Calculated properties

Formula & Symmetry & Case & Theory & Typical distance from Sn to the nearest Sn [Å] & Typical distance from Sn to the nearest Si [Å] & Typical distance from Sn to the nearest Ni [Å] & Typical distance from Si to the nearest Si [Å] & Typical distance from Si to the nearest Ni [Å] & Typical distance from Ni to the nearest Ni [Å] \\
\hline
nickel monosilicide & Pnma, #62 & tin atoms randomly occupying silicon lattice sites, defect-to-lattice-site ratio 3.1:100, corresponding to 6% of the silicon positions & GGA-PBEsol & 4.58 & 2.80 & 2.44 & 2.65 & 2.27 & 2.62 \\